With DFT-r2SCAN, we obtain for Ga_Si at the a-Co0.50Si0.50/Si contact (plane 3, site 4, 4 Si neighbours, sample 3) an energy left once the dopant is taken out of -0.020 eV and a volume change left once the dopant is taken out, in size of 0.82 Å³.